Simulation summary

r2SCAN+rVV10 gives MgCdZnS3 in R3m a volume of 22 Å³/atom.